Simulation summary

bare TiN(100), reaction [C6H6N]* + Ru(dmbd)(CO)3 → [C6H6N]Ru(dmbd)(CO)2* + CO (Ru(dmbd)(CO)3 = tricarbonyl(2,3-dimethylbutadiene)ruthenium) at a full inhibitor layer of aniline (bound by aniline → C6H6N* + ½ H2; 4.5 per nm²), less one molecule per cell,, 1.78 nm² cell; r2SCAN+rVV10 (remark: an unconfirmed saddle); r‡(Ru–N) for the reacting atoms 2.32 Å; r‡(Ru–C) for the reacting atoms 2.66 Å
amorphous Si3N4 surface with 4.3 NH2 nm⁻² and 4.3 NH nm⁻², reaction Ru(tmm)(CO)3 → Ru(tmm)(CO)2* + CO (Ru(tmm)(CO)3 = tricarbonyl(trimethylenemethane)ruthenium) at a full inhibitor layer of butylamine (bound by BuNH2 → C4H11N*; 1.7 per nm²), less one molecule per cell,, cell footprint 1.16 nm²; r2SCAN+rVV10 (remark: an unconfirmed saddle; one patch of a glass that a learned potential made; other bonds change too; the slab has a lower form); r‡(Ru–N) for the reacting atoms 2.79 Å; r‡(Ru–C) for the reacting atoms 2.60 Å